Q: What does MACE-MPA-0 (machine-learned potential) give for Ta₂Co₃Ag (R3̄m, rhombohedral) (remark: without LO-TO splitting)?
A: The highest zone-center phonon frequency is 344 cm-1.

Q: What does PBEsol give for AlNi (R3̄m, rhombohedral) (+1.5% biaxial strain in the (0001) plane)?
A: The density of states within about 0.2 eV of the Fermi level is 0.382 states/eV per atom, the mean Fermi velocity is 6.600 10⁵ m/s, the energy relative to the unstrained cell is 4.589 meV/atom and the mean in-plane stress, positive in tension is 4.078 GPa.

Q: What does PBE give for TaSiC₂ (P6₃mc, hexagonal)?
A: The formation energy is 0.07 eV/atom.

Task: estimate the PBEsol result for ruthenium monosilicide (P2₁3, cubic) (on the lattice of CoSi).
Answer: computed band gap 0.20 eV

Task: estimate the PET-OMat-S (machine-learned potential) result for Li₂GaScO₄ (C2/m, monoclinic).
Answer: lowest optical phonon at the zone centre (negative if imaginary) 172.2 cm⁻¹

Task: estimate the PW91 result for PbSi₂C₃ (P3m1, trigonal).
Answer: elastic constant C33 363.1 GPa and elastic constant C44 90.14 GPa

Task: estimate the PET-OMat-S (machine-learned potential) result for NiCu₇ (Fm3̄m, cubic) (-1% biaxial strain in the (001) plane).
Answer: energy relative to the unstrained cell 1.125 meV/atom and mean in-plane stress, positive in tension -1.578 GPa

Q: What does PBEsol give for GaAlB₃N₅ (R3m, rhombohedral)?
A: The hole mass (harmonic mean over directions) is 0.974 m_e.

Task: estimate the MACE-MPA-0 (machine-learned potential) result for WTaGe2Si2 (P4/mmm).
Answer: bulk modulus 177 GPa

Q: What does LDA (VWN) give for Y₂Mn₂AlSb (Amm2, orthorhombic)?
A: The net magnetic moment is 0.83 μB/atom.

Task: estimate the PBEsol result for CaTiO2S (P4/mmm).
Answer: computed band gap 0.84 eV

Q: What does PET-MAD-S 1.6+D3(BJ) (machine-learned potential) give for In₂GaAl₃N₆ (Cm, monoclinic) (+2.4% uniaxial strain along [100], other dimensions held)?
A: The energy relative to the unstrained cell is 6.805 meV/atom and the uniaxial stress, positive in tension is 7.399 GPa.

Q: What does PW91 give for HfZr₂TiN₄ (Pmm2, orthorhombic) (Pmm2 order with 62% unlike pairs)?
A: The density of states within about 0.4 eV of the Fermi level is 0.305 states/eV per atom.

Q: What does PBE+D3(BJ) give for HfPtS₄ (P2/m, monoclinic)?
A: The hole mass (harmonic mean over directions) is 0.579 m_e, the shear modulus (Hill average) is 25.09 GPa, the Young's modulus (Hill average) is 62.49 GPa and the Poisson's ratio (Hill average) is 0.245.

Task: estimate the PBEsol result for D022 VNi3 (I4/mmm).
Answer: formation energy -0.27 eV/atom

Q: What does PBE+D3(BJ) give for zinc monoselenide (P6₃/mmc, hexagonal) (remark: doubtful)?
A: The shear modulus (Hill average) is 13.94 GPa, the Young's modulus (Hill average) is 39.56 GPa and the Poisson's ratio (Hill average) is 0.419.
Experiment gives ZnSe (F-43m) a shear modulus of 29.1 GPa and a Young's modulus of 70 GPa. Experiment gives ZnSe (sphalerite, F-43m) a Poisson's ratio of 0.28 (CVD material).

Task: estimate the r²SCAN result for BaMn₂Sb₂O₈ (R3̄, rhombohedral).
Answer: net magnetic moment 0.00 μB/atom

Task: estimate the revTPSS result for BAs (P63/mmc) (remark: doubtful: it includes the strain energy of another functional's geometry).
Answer: formation energy 0.40 eV/atom

Task: estimate the AM05 result for RuB2 (Pmmn) (-1% uniaxial strain along [001]).
Answer: density of states within about 0.2 eV of the Fermi level 0.215 states/eV per atom

Q: What does PBEsol give for In3GaSbBi3 (Pmm2) (+1% uniaxial strain along [100], other dimensions held)?
A: The mean distance to the nearest neighbour is 3.059 Å, the shortest distance from Bi to its first shell of neighbours is 3.059 Å and the longest distance from Bi to its first shell of neighbours is 3.139 Å.

Task: estimate the GFN1-xTB (tight binding) result for fcc copper.
Answer: shear modulus (Hill average) 18.67 GPa, Young's modulus (Hill average) 51.54 GPa, energy relative to the I4/mmm structure -20.10 meV/atom, Poisson's ratio (Hill average) 0.381, longitudinal speed of sound in a polycrystal 3.583 km/s and transverse speed of sound in a polycrystal 1.572 km/s
Experimentally, it has a shear modulus of 45 GPa (approximate), a Young's modulus of 130 GPa (fcc), a Poisson's ratio of 0.34 (fcc, 298 K), a longitudinal speed of sound of 4660 m/s (ultrasonic) and a transverse speed of sound of 2250 m/s (polycrystal, ultrasonic).

Q: What does r²SCAN give for GaSc₃O₆ (R3, rhombohedral) (+2% biaxial strain in the (0001) plane)?
A: The lattice constant a is 5.368 Å, the lattice constant c is 13.82 Å, the density is 4.343 g/cm³, the mean distance to the nearest neighbour is 2.038 Å, the shortest distance from Ga to its first shell of neighbours is 1.981 Å and the longest distance from Ga to its first shell of neighbours is 2.114 Å.

Q: What does PBE give for TiPt2IrSi4 (Pm) (remark: doubtful)?
A: The density of states within about 0.2 eV of the Fermi level is 0.347 states/eV per atom.

Task: estimate the LDA result for a sheet of FeBi2Se4 (+1.5% biaxial strain in its plane) (remark: doubtful).
Answer: density of states within about 0.2 eV of the Fermi level 0.847 states/eV per atom

Task: estimate the GFN1-xTB (tight binding) result for GeSi₅N₈ (I4̄, tetragonal) (+2% biaxial strain in the (001) plane).
Answer: computed smallest direct gap 3.649 eV

Q: What does PBE give for strontium gallium tantalate (I4/m, tetragonal) (+0.5% biaxial strain in the (001) plane) (remark: without LO-TO splitting)?
A: The highest zone-center phonon frequency is 803 cm-1.

Q: What does PBEsol give for BaSrZr2O6 (Imm2) (-3% biaxial strain in the (010) plane)?
A: The computed smallest direct gap is 3.598 eV.

Q: What does LDA give for Sn₃Si₃N₈ (Pm, monoclinic) (+2.4% biaxial strain in the (010) plane)?
A: The computed band gap is 1.23 eV.

Q: What does PBEsol give for L12 TiPt₃ (-1.2% biaxial strain in the (001) plane)?
A: The lowest optical phonon at the zone centre (negative if imaginary) is 98.96 cm⁻¹.

Task: estimate the MACE-MPA-0 (machine-learned potential) result for ZrTiSi2 (P21/m).
Answer: lowest optical phonon at the zone centre (negative if imaginary) 132.9 cm⁻¹

Q: What does MACE-MPA-0 (machine-learned potential) give for Zn₂SnGeO₆ (R3, rhombohedral)?
A: The volume is 10.8 Å³/atom.

Task: estimate the MACE-MPA-0+D3(BJ) (machine-learned potential) result for Mo2SSe2Te (P3m1) (+1.5% biaxial strain in the (0001) plane, other dimensions held).
Answer: energy relative to the unstrained cell 5.190 meV/atom and mean in-plane stress, positive in tension 2.573 GPa